DFT (PBEsol) run on Sn3GeO8 in Immm, Bi substituting for Sn (site 2 of 2), 1 in 6 finished: substitution energy = 2.8 eV
vdW-DF-C09 run on rhombohedral Al2GaInO6 in R3, aluminum-site lead (Pb_Al) (site 2 of 2), on 1 of 8 sublattice sites (remark: doubtful: it includes the strain energy of another functional's geometry) finished: substitution energy = 6.8 eV
MACE-MPA-0 (machine-learned potential) run on Sc2Ge2S5 in P-3m1, Cl substituting for S (next to 3 Ge and 3 Sc), 1 in 20 (remark: doubtful: it includes the strain energy of another functional's geometry) finished: substitution energy = -0.1 eV
DFT (PBEsol) run on orthorhombic MoSi4Ti2W in Pmm2, titanium-site scandium (Sc_Ti) (next to 4 Mo, 6 Si and 2 Ti), on 1 of 8 sublattice sites finished: substitution energy = 0.6 eV